1. pristine rhodium (111) substrate, surface Rh atom (bonded to 9 Rh, and to N of the adsorbate; 0.2 Å above the adsorbate-free surface's top heavy atom) beside intact adsorbed NF3, coverage 1.01 per nm²: PBEsol ΔSCF on r2SCAN+rVV10 geometries (remark: its lab check passed, but had no case like this; at best metastable, as a reacted form is lower) EB(Rh 3d5/2) (EF = 0, calibrated to one experimental line) 307.25 eV, Rh 3d5/2 relative binding energy (substrate line set to zero) 0.03 eV